Calculated properties

Calculations on C on Si's site with added H near the interface of nitrided SiO2 on the polar faces of 4H-SiC (4H-SiC (0001) Si-face/SiO₂ after nitridation, interface 1, 0.7 Å into the 4H-SiC) with HSE06 (remark: one site in one model; the passivant doesn't stay bonded at the defect; this method missed its lab check) yield a Fermi contact term of the C-13 hyperfine interaction on the highest-spin-density atom, charge state 0 of 120.9 MHz.